Computed values

r²SCAN+U run on triclinic Ni6OF11 [P1] finished: Vzz at the O nucleus = 16.8 ×10²¹ V/m², electric field gradient asymmetry η at the oxygen nucleus = 0.13, unsigned quadrupole coupling constant (QCC) of O = 10.4 MHz, frequency of the uppermost O NQR line = 3.11 MHz
r²SCAN+rVV10 run on C10H10Cl4CuN2S [P-1] finished: Vzz at the Cu nucleus = -10.9 ×10²¹ V/m², electric field gradient asymmetry η at the copper nucleus = 0.15, unsigned quadrupole coupling constant (QCC) of Cu = 58.2 MHz, frequency of the uppermost Cu NQR line = 29.2 MHz, Vzz at the S nucleus = -21.3 ×10²¹ V/m², electric field gradient asymmetry η at the sulfur nucleus = 0.90